Computed values

According to DFT-r2SCAN, a (110)-oriented surface of Ti₅Mo₃ in P4/mmm, no. 123 (6.7 Å film) has a surface energy per unit area of 2.2 J m-2.

At the DFT-PBEsol level, a germanium substitutional on gallium in a sheet of GaAlSe₃ (1 in 6) shows a unit-cell edge length a of 3.663 angstrom, a cell length b of 12.87 angstrom, a distance between the outermost atomic planes of 8.690 angstrom, an average nearest-neighbor distance at the 4-coordinate dopant site of 2.536 angstrom and an areal strain based on area per atom of 0.231 %.

According to MS-PBEl, Ir substituting for Nb in Sr2AlNbO6 in Fm-3m (1 in 4) has a computed largest energy gap near the Fermi level of 2.109 eV and a computed energy separation between the highest filled and lowest empty states of 0.000 eV.

At the PET-OMAD-S (machine-learned potential) level, a (10-10)-oriented surface of KRhTe₂ in P-3m1, no. 164 (17.7 Å film) shows a surface energy per unit area of 0.4 J m-2.